Compound  Space group  System  Theory  Remark  Highest zone-center phonon [cm⁻¹]
orthorhombic Hg2Be3S2Te3  Imm2  -  PET-MAD-S 1.6 (machine-learned potential)  without LO-TO splitting  514
tetragonal PbAl2S4  I422  -  SG4  without LO-TO splitting  499
AgAl3As2Se2  P-4m2  -  GGA-PBEsol  without LO-TO splitting  392
tetragonal Cs2YbCl4  I4/mmm  -  r²SCAN  without LO-TO splitting  247
ZnSiO3  Pm-3m  -  DFT-LDA  without LO-TO splitting  876
tetragonal VMo3Cu4Al4  I4mm  at 8 GPa  r²SCAN  without LO-TO splitting  340
orthorhombic ordered ZnSe0.75Te0.25  Pmm2  -  r²SCAN+rVV10  without LO-TO splitting  240
half-Heusler TiNiGe  -  -  GGA-PBEsol  without LO-TO splitting  289
LuH2S2Cl  P21/m  -  GGA-PBEsol  without LO-TO splitting  2539
rhombohedral ordered InP0.2Sb0.8  R3m  -  PET-OMAD-S (machine-learned potential)  without LO-TO splitting  296
Rb2HOBr  P21/m  -0.5% uniaxial strain along [001]  r²SCAN  without LO-TO splitting  3767
Cs2Al2P2S  C2/m  +2% biaxial strain in the (001) plane, other dimensions held  GGA-PBEsol  without LO-TO splitting  412
trigonal CsLiSnF6  P312  -  SevenNet-0 (machine-learned potential)  without LO-TO splitting  519
orthorhombic NaBO2  Cmc2_1  +1.5% uniaxial strain along [010]  HSE  without LO-TO splitting  1480
tetragonal ordered Cd0.2Zn0.8Te0.8S0.2  I-4  -  HSE  without LO-TO splitting  274
hexagonal ordered Ba0.5Ca0.5As  P-6m2  -  GGA-PBEsol  without LO-TO splitting  222
rhombohedral ordered Cd0.8Hg0.2S  R3m  -  GGA-PBEsol  without LO-TO splitting  293
rhombohedral MnHfCl6  R-3  -  r²SCAN  without LO-TO splitting  345
YPd2Sn  Fm-3m  at 5 GPa  PET-OMAD-S (machine-learned potential)  without LO-TO splitting  188
rhombohedral ordered Cd0.5Zn0.5S0.75Se0.25  R3m  -  GGA-PBEsol  without LO-TO splitting  326
Zr2Sn2PtS10  P-3m1  -  rVV10  without LO-TO splitting  340
cubic ordered ScAl0.5Ga0.5  Fm-3m  -  GGA-PBEsol  without LO-TO splitting  286
B2 RuAl  Pm-3m  +4.5% shear strain between [001] and [110]  HSEsol  without LO-TO splitting  359
tetragonal CsZn4BiAs2  P4/mmm  at 1 GPa  HSE  without LO-TO splitting  221